Calculated properties

We ran r2SCAN meta-GGA on Cl1 F2 H3 K6 [C2/m, no. 12] and found that its energy separation between the two highest valence bands is 0.00 eV.
We ran r2SCAN shifted to the HSE06 gap on CsTa(PO4)2 [C2/m] and found that its long-wavelength index of refraction is 1.67, its optical permittivity ε_opt is 2.77, its n at 589 nm is 1.69, its double refraction at long wavelengths is 0.019, its refractive-index anisotropy at 589 nm is 0.022 and its V_d is 37.
We ran r2SCAN meta-GGA on YNiPtGa [P63mc] and found that its formation energy per atom is -0.84 eV atom⁻¹.
We ran r2SCAN meta-GGA on Ti2Mn2Ir2GaGe [P-4m2] and found that its largest spin magnetic moment in an atom-centered sphere is 3.56 Bohr magnetons, its average spin splitting within 1 eV below the valence band maximum is 0.053 eV, its mean spin-splitting energy over the first 1 eV of the unoccupied bands is 0.032 eV, its largest transport spin polarization is 7 % and its energy of the lowest competing magnetic order relative to the lowest altermagnetic order is 6.2 meV per magnetic atom.
We ran r2SCAN+rVV10 on Ba2 Pa1 Pb1 S6 [P2_1/c, no. 14] and found that its 5d-projected local density of states at the Fermi level per eV per barium atom is 0.066, its 6s-projected local density of states at the Fermi level per eV per lead atom is 0.79, its 6p-projected local density of states at the Fermi level per eV per lead atom is 0.013, its 6d-projected local density of states at the Fermi level per eV per protactinium atom is 0.14, its 5f-projected local density of states at the Fermi level per eV per protactinium atom is 0.68 and its 3p-projected local density of states at the Fermi level per eV per sulfur atom is 0.37.
We ran r2SCAN+U on Ag1 Co1 F6 In1 [P-31c, no. 163] and found that its mean atoms-in-molecules (AIM) basin volume for Ag is 20.4 Å3, its mean atoms-in-molecules (AIM) basin volume for Co is 9.4 Å3, its mean atoms-in-molecules (AIM) basin volume for In is 11.5 Å3 and its mean atoms-in-molecules (AIM) basin volume for F is 15.1 Å3.
When Mg3 Pd4 Sc2 [P-3m1, no. 164] is calculated with r2SCAN meta-GGA, the Drude plasma frequency is 4.91 eV, the r.m.s. Fermi speed is 5.48 ×10⁵ m/s, the resistivity–mean free path product (ρλ) is 11.8 ×10⁻¹⁶ Ω m², the minimum plasma energy ħω_p is 4.76 eV, the ħω_p (max) is 4.98 eV and the electrical resistivity times electron mean free path (ρ·λ) for transport along the best axis is 11.3 ×10⁻¹⁶ Ω m².
When LiIrF6 [R-3] is calculated with r2SCAN meta-GGA, the elastic constant C11 is 37.3 GPa, the elastic constant C12 is 2.2 GPa, the elastic constant C13 is 16.8 GPa, the elastic constant C33 is 60.3 GPa, the elastic constant C44 is 20.8 GPa and the elastic constant C14 is -6.4 GPa.
We ran r2SCAN meta-GGA on Ga1 Mg1 Ni1 Rh1 [F-43m, no. 216] and found that its mean atoms-in-molecules (AIM) basin volume for Mg is 4.9 Å3, its mean atoms-in-molecules (AIM) basin volume for Ni is 14.7 Å3, its mean atoms-in-molecules (AIM) basin volume for Rh is 20.3 Å3 and its mean atoms-in-molecules (AIM) basin volume for Ga is 13.2 Å3.
When Al4 La5 Mg4 [I4/m, no. 87] is calculated with r2SCAN meta-GGA, the Drude plasma frequency is 2.24 eV, the r.m.s. Fermi speed is 2.78 ×10⁵ m/s, the resistivity–mean free path product (ρλ) is 30.3 ×10⁻¹⁶ Ω m², the minimum plasma energy ħω_p is 2.16 eV, the ħω_p (max) is 2.41 eV and the electrical resistivity times electron mean free path (ρ·λ) for transport along the best axis is 26.4 ×10⁻¹⁶ Ω m².
When Cu1 Mg2 Sc1 [I4/mmm, no. 139] is calculated with r2SCAN meta-GGA, the magnitude of e²qQ/h at the Cu site is 1.97 MHz and the maximum copper nuclear quadrupole resonance (NQR) frequency is 0.986 MHz.
When marinite Li2Fe(SO4)2 is calculated with r2SCAN+U, the elastic constant C11 is 94.2 GPa, the elastic constant C12 is 42.4 GPa, the elastic constant C13 is 25.8 GPa, the elastic constant C22 is 91.9 GPa, the elastic constant C23 is 30.6 GPa and the elastic constant C33 is 67.9 GPa.
We ran r2SCAN meta-GGA on In1 Si1 Y1 [Cmcm, no. 63] and found that its 4d-projected local density of states at the Fermi level per eV per yttrium atom is 0.62, its 5s-projected local density of states at the Fermi level per eV per indium atom is 0.084, its 5p-projected local density of states at the Fermi level per eV per indium atom is 0.38 and its 3p-projected local density of states at the Fermi level per eV per silicon atom is 0.17.
When In3 La1 Mg1 Ni1 [Pmma, no. 51] is calculated with r2SCAN meta-GGA, the volume per atom is 22.2 Å³ per atom.
When Na2 O8 P2 Sn1 [P-3, no. 147] is calculated with r2SCAN meta-GGA, the energy above the hull (EAH) is 0.0 meV atom⁻¹, the energy of cohesion is 5.00 eV atom⁻¹, the crystallographic density D_x is 3.40 g/cm3 and the formation energy per atom including spin-orbit coupling is -2.315 eV atom⁻¹.
When Ag2 Cr1 F5 [Immm, no. 71] is calculated with HSE06 hybrid DFT, the largest unsigned sphere-projected magnetic moment among chromium sites is 2.42 Bohr magnetons.
When Al8 Fe4 Yb1 [I4/mmm, no. 139] is calculated with r2SCAN meta-GGA, the d ln μ/d ln V of the magnetic moment μ is 1.48 and the hydrostatic bulk modulus is 110 GPa.
When Ca1 H12 Sr6 [R-3, no. 148] is calculated with r2SCAN meta-GGA, the 4d-projected local density of states at the Fermi level per eV per strontium atom is 0.50, the 3d-projected local density of states at the Fermi level per eV per calcium atom is 0.48 and the 1s-projected local density of states at the Fermi level per eV per hydrogen atom is 0.014.
When LaIr3AuB [P6/mmm] is calculated with r2SCAN meta-GGA, the elastic constant C11 is 311 GPa, the elastic constant C12 is 142 GPa, the elastic constant C13 is 146 GPa, the elastic constant C33 is 321 GPa and the elastic constant C44 is 61.3 GPa.
When Ge1 Hf1 Pt1 [Pnma, no. 62] is calculated with r2SCAN meta-GGA, the maximum ρλ over the transport axes is 272 ×10⁻¹⁶ Ω m².
We ran r2SCAN+rVV10 on Cr1 Se4 Ta2 Te2 [Pc, no. 7] and found that its elastic constant C46 is -1.7 GPa.
When Tl2Ge2O7 [Fd-3m] is calculated with HSE06 hybrid DFT, the theoretical bandgap energy is 1.33 eV.
We ran r2SCAN meta-GGA on Ge2 Pd7 Sn1 [I4/mmm, no. 139] and found that its 4d-projected local density of states at the Fermi level per eV per palladium atom is 0.18, its 5s-projected local density of states at the Fermi level per eV per tin atom is 0.064, its 5p-projected local density of states at the Fermi level per eV per tin atom is 0.40, its 4s-projected local density of states at the Fermi level per eV per germanium atom is 0.067 and its 4p-projected local density of states at the Fermi level per eV per germanium atom is 0.34.
We ran r2SCAN meta-GGA on SrMg2Pd2Sn2 [R-3m] and found that its rigidity modulus is 25.7 GPa, its Young's modulus is 67.5 GPa, its Poisson ratio is 0.31, its crystallographic density D_x is 6.08 g/cm3, its hydrostatic bulk modulus is 57.4 GPa and its elastic anisotropy (universal index) is 3.5.
We ran r2SCAN meta-GGA on Sr2Pd4SnGe3 [P-4m2] and found that its N(E_F) is 0.45 per eV per atom.
When Br8 In1 Ti2 [C2/m, no. 12] is calculated with HSE06 hybrid DFT, the theoretical bandgap energy is 1.07 eV.
When Ca1 Cl8 Ge3 [Cm, no. 8] is calculated with r2SCAN+rVV10, the electron DOS mass m_de is 2.7 m_0, the effective density of states in the conduction band at 300 K is 1.1e+20 per cm³, the energy separation to the next conduction band is 0.10 eV, the valence-band hole effective mass is 0.59 m_0, the hole density-of-states effective mass is 2.6 m_0 and the valence band effective density of states N_v at 300 K is 1e+20 per cm³.
When Ca3Al2Ge4 [C2/m] is calculated with r2SCAN meta-GGA, the rigidity modulus is 29.2 GPa, the Young's modulus is 73.9 GPa, the Poisson ratio is 0.27, the crystallographic density D_x is 3.69 g/cm3, the hydrostatic bulk modulus is 52.3 GPa and the elastic anisotropy (universal index) is 0.58.
When Cl2 F1 Ga1 [Pnna, no. 52] is calculated with HSE06 hybrid DFT, the theoretical E_g^dir is 5.39 eV and the theoretical band-gap energy (incl. SOC) is 5.37 eV.
When Fe3 Hf2 Si1 [P6_3/mmc, no. 194] is calculated with r2SCAN meta-GGA, the absorptive part of the interband relative permittivity at 3 eV is 17 and the absorptive part of the interband relative permittivity at 5 eV is 7.8.
When VCoRuRh [Pmmm] is calculated with r2SCAN meta-GGA, the volume-normalised absorption cross-section of a small spherical particle in water over 400–700 nm is 6.6 μm²/μm³ and the volume-normalised absorption cross-section of a small spherical particle in water over 700–1350 nm is 2.2 μm²/μm³.
When Mo1 Se4 Te2 V2 [P3m1, no. 156] is calculated with r2SCAN+rVV10, the total magnetic moment per atom is 0.00 μ_B/atom.